Computed values

DFT (PBEsol) gives the band of the symmetric Mo-C stretch of CH2 bonded to three Mo (mixed with the rock of CH2 bonded to three Mo; 2 modes per cell) at the reacting site after the step Me* → CH2* + H* (earlier: Me is adsorbed alone) on pristine Mo(110) (cell area 1.1 nm²) (remark: such values missed their lab check in r2SCAN+rVV10; the product may have lower forms) an intensity-weighted ⟨ν̃_harm⟩ of 520 cm^-1. r2SCAN meta-GGA gives a pair made of a substitutional N impurity at the As site and a Ga-on-As antisite in gallium arsenide GaAs (charge -2, Cs symmetry, local vibrational mode: the highest of 3) a harmonic frequency ω of 482 cm^-1, a harmonic vibrational frequency (64-site supercell, single k-point) of 488 cm^-1 and a harmonic vibrational frequency with the defect's ¹⁴N replaced by ¹⁵N of 466 cm^-1. r²SCAN+rVV10 gives the band of the La-O stretch of OH bonded to La (one mode per cell) at the reacting site after the step La-O-H* + HfCl4 → La-O-HfCl3* + HCl (earlier: LaCp3 binds at O-H and loses Cp as CpH, then H2O replaces the grafted group's Cp with OH, releasing CpH (twice)) on alpha-cristobalite SiO2 (101) surface carrying 4.9 × 10¹⁴ single silanols/cm² (cell area 1.6 nm²) (remark: such values missed their lab check in r2SCAN+rVV10; the product may have lower forms; less sure, as it couples to atoms that were held) a harmonic frequency ω of 484 cm^-1 and a harmonic frequency with H replaced by D of 469 cm^-1. DFT (PBEsol) predicts that the band of the Si-H stretch of SiH bonded to three Ge (one mode per cell) at the reacting site before the step H* + H* → H2(g) (at neighbouring atoms of two dimers in one row (Si-H and Si-H)) on otherwise clean Si0.25Ge0.75(001)-2×1 (cell area 2.5 nm²) has a harmonic frequency ω of 2070 cm^-1. PBEsol at r²SCAN's lattice predicts that a pair made of H at an interstitial site and a vacancy on the O sublattice in bixbyite O3Y2 (charge -1, C1 symmetry, local vibrational mode: the 2nd highest of 3) has a harmonic frequency ω of 1070 cm^-1. r2SCAN meta-GGA gives a pair made of H at an interstitial site and a substitutional F impurity at the O site in zircon-type O4SiZr (charge 0, C1 symmetry, local vibrational mode: the 3rd highest of 4, in a phonon gap) (remark: its lab check passed, but had no case like this) a harmonic frequency ω of 840 cm^-1 and a harmonic vibrational frequency of the deuterated defect (H → D) of 829 cm^-1. r²SCAN+rVV10 gives the band of the N-H stretch of hydrogen-bonded NH bonded to two Si (one mode per cell) at the reacting site after the step N-H* + SiPh(OMe)3 → N-SiPh(OMe)2* + MeOH on β-Si3N4(0001) with 6.0 NH2 and 6.0 NH per nm² (1.5 nm² cell) (remark: such values missed their lab check in r2SCAN+rVV10; the product may have lower forms) a harmonic frequency ω of 3238 cm^-1 and a harmonic frequency with H replaced by D of 2366 cm^-1. RPBE at r²SCAN's lattice gives a pair made of a substitutional N impurity at the O site and a substitutional Al impurity at the Hf site in ferroelectric orthorhombic HfO2 (charge +3, at a 3-fold site of O, C1 symmetry, local vibrational mode: the highest of 2) (remark: its lab check passed, but had no case like this) a harmonic frequency ω of 1117 cm^-1.